Computed values

biaxially strained (−1.5%) clean Si(001)-(2×1), neutral Pb atom on Si's site, 2.29 nm² supercell
functional: RPBE//r2SCAN+rVV10
remark: r2SCAN+rVV10 missed its lab check
segregation energy from the ninth atomic layer to the top atomic layer (negative if favourable): -2.02 eV
segregation energy from the ninth atomic layer to the second atomic layer (negative if favourable): -0.69 eV
segregation energy from the ninth atomic layer to the third atomic layer (between the dimer rows) (negative if favourable): -0.44 eV
segregation energy from the ninth atomic layer to the third atomic layer (under a dimer row) (negative if favourable): -0.31 eV
segregation energy from the ninth atomic layer to the fourth atomic layer (between the dimer rows) (negative if favourable): -0.32 eV
segregation energy from the ninth atomic layer to the fourth atomic layer (under a dimer row) (negative if favourable): 0.01 eV

clean Si(001)-2×1, calculated in a cell of four dimers, neutral Bi atom on Si's site, 1.18 nm² supercell
functional: HSE06-D3(BJ)//r2SCAN+rVV10
remark: r2SCAN+rVV10 missed its lab check
segregation energy from the ninth atomic layer to the top atomic layer (negative if favourable): -2.12 eV
segregation energy from the ninth atomic layer to the second atomic layer (negative if favourable): -0.68 eV
segregation energy from the ninth atomic layer to the third atomic layer (between the dimer rows) (negative if favourable): -0.59 eV
segregation energy from the ninth atomic layer to the fourth atomic layer (between the dimer rows) (negative if favourable): -0.54 eV
segregation energy from the ninth atomic layer to the sixth atomic layer (negative if favourable): -0.24 eV

hydrogen-passivated germanium (001) surface with 2×1 periodicity, neutral Al atom on Ge's site, 1.28 nm² supercell
functional: RPBE//r2SCAN+rVV10
remark: r2SCAN+rVV10 missed its lab check
segregation energy from the ninth atomic layer to the top atomic layer (negative if favourable): 0.03 eV
segregation energy from the ninth atomic layer to the second atomic layer (negative if favourable): 0.08 eV
segregation energy from the ninth atomic layer to the third atomic layer (between the dimer rows) (negative if favourable): -0.17 eV
segregation energy from the ninth atomic layer to the third atomic layer (under a dimer row) (negative if favourable): 0.28 eV
segregation energy from the ninth atomic layer to the fourth atomic layer (between the dimer rows) (negative if favourable): -0.05 eV
segregation energy from the ninth atomic layer to the fourth atomic layer (under a dimer row) (negative if favourable): 0.17 eV

H-terminated 3C-SiC(001)-(2×1), neutral Ga atom on Si's site, 1.52 nm² supercell
functional: HSE06-D3(BJ)//r2SCAN+rVV10
remark: r2SCAN+rVV10 missed its lab check; a carrier lies partly on the slab's underside; its electronic state is in doubt
segregation energy from the ninth atomic layer to the top atomic layer (negative if favourable): -1.01 eV
segregation energy from the ninth atomic layer to the third atomic layer (between the dimer rows) (negative if favourable): 0.13 eV
segregation energy from the ninth atomic layer to the third atomic layer (under a dimer row) (negative if favourable): -0.10 eV
segregation energy from the ninth atomic layer to the top atomic layer, with that site's H gone to the gas as ½ H2 (negative if favourable): -1.21 eV